{"compound": "melt-quenched amorphous Zr27.1Lu13.4O29.7N29.7", "method": "r2SCAN+rVV10", "remark": "a learned potential made the glass; this method failed its lab check; its conductivities tend to be low", "AF thermal conductivity at 600 K [W/(m·K)]": 0.913}
{"compound": "melt-quenched amorphous indium tin silicon oxide (In0.56Sn0.26Si0.18O1.72)", "method": "r2SCAN+rVV10", "remark": "a learned potential made the glass; this method failed its lab check; its conductivities tend to be low", "AF thermal conductivity at 100 K [W/(m·K)]": 0.404, "AF thermal conductivity at 150 K [W/(m·K)]": 0.524, "AF thermal conductivity at 200 K [W/(m·K)]": 0.605, "AF thermal conductivity at 250 K [W/(m·K)]": 0.661, "AF thermal conductivity at 400 K [W/(m·K)]": 0.748, "AF thermal conductivity at 500 K [W/(m·K)]": 0.775}
{"compound": "melt-quenched amorphous Hf-Mg-O (cation ratio Hf:Mg = 78:22)", "method": "r2SCAN+rVV10", "remark": "a learned potential made the glass; this method failed its lab check; its conductivities tend to be low", "AF thermal conductivity at 100 K [W/(m·K)]": 0.407, "AF thermal conductivity at 150 K [W/(m·K)]": 0.572, "AF thermal conductivity at 200 K [W/(m·K)]": 0.698, "AF thermal conductivity at 250 K [W/(m·K)]": 0.790, "AF thermal conductivity at 400 K [W/(m·K)]": 0.938, "AF thermal conductivity at 500 K [W/(m·K)]": 0.983}
{"compound": "melt-quenched amorphous hafnium zirconium magnesium aluminum oxide (Hf0.31Zr0.24Mg0.23Al0.22O1.66)", "method": "r2SCAN+rVV10", "remark": "a learned potential made the glass; this method failed its lab check; its conductivities tend to be low", "AF thermal conductivity at 600 K [W/(m·K)]": 1.12}
{"compound": "melt-quenched amorphous Ta-Bi-O (cation ratio Ta:Bi = 80:20)", "method": "r2SCAN+rVV10", "remark": "a learned potential made the glass; this method failed its lab check; its conductivities tend to be low", "AF thermal conductivity at 100 K [W/(m·K)]": 0.337, "AF thermal conductivity at 150 K [W/(m·K)]": 0.449, "AF thermal conductivity at 200 K [W/(m·K)]": 0.530, "AF thermal conductivity at 250 K [W/(m·K)]": 0.590, "AF thermal conductivity at 400 K [W/(m·K)]": 0.691, "AF thermal conductivity at 500 K [W/(m·K)]": 0.725}